Simulation summary

Crystal	Symmetry	Functional	Remark	Bulk over shear modulus	Longitudinal sound speed [km/s]	Transverse sound speed [km/s]	Mean sound speed [km/s]	Debye temperature [K]	Minimum lattice thermal conductivity [W/(m K)]
Sc2PdAl6	P-3m1	DFT-r2SCAN	metallic, and in good metals electrons carry most of the heat	2.41	6.32	3.27	3.66	419	1.1
Sr2As2O7	C2/m	DFT-r2SCAN	-	2.71	5.21	2.59	2.91	342	0.90
BiF4	I41/amd	DFT-r2SCAN	metallic, and in good metals electrons carry most of the heat	2.43	3.56	1.84	2.06	252	0.68
MgCoGe2O6	P-1	r²SCAN+U	-	2.01	6.71	3.67	4.09	548	1.6
Ti3RuTe6	R-3	DFT-r2SCAN	metallic, and in good metals electrons carry most of the heat	1.31	4.04	2.49	2.74	282	0.60
Cs3Mg2Cl7	I4/mmm	r²SCAN+rVV10	-	2.75	3.55	1.76	1.97	192	0.42
MgCuP	F-43m	DFT-r2SCAN	-	2.02	5.96	3.26	3.63	427	1.1
orthorhombic Ba2SiO4	Pnma	DFT-r2SCAN	-	2.12	4.90	2.63	2.94	348	0.89
TiNb5Ru10B4	P4/m	DFT-r2SCAN	metallic, and in good metals electrons carry most of the heat	1.80	7.06	3.99	4.44	560	1.5
C32H28N4NiO8	P-1	r²SCAN+rVV10	-	2.17	4.28	2.29	2.55	356	1.1
GeSbTe3	P21/m	r²SCAN+rVV10	metallic, and in good metals electrons carry most of the heat	3.04	2.75	1.31	1.48	141	0.31
Pr2Mn3Cu9P7	P-6	DFT-r2SCAN	metallic, and in good metals electrons carry most of the heat	1.95	5.38	2.97	3.31	403	1.1